Simulation summary

DD-PBE0 run on AlInN2 (space group R-3m, rhombohedral) finished: calculated E_gap = 2.92 eV; vs experimental value: Al0.5In0.5N (alloy, wurtzite, P63mc): optical gap 2.56 eV (film, sputtered on sapphire, degenerate n-type 10^20-10^21 cm-3, Burstein-Moss shifted)
DFT (r2SCAN) run on Sn8PtIr3 (space group Pm-3m, cubic) finished: ΔHf = -0.35 eV/atom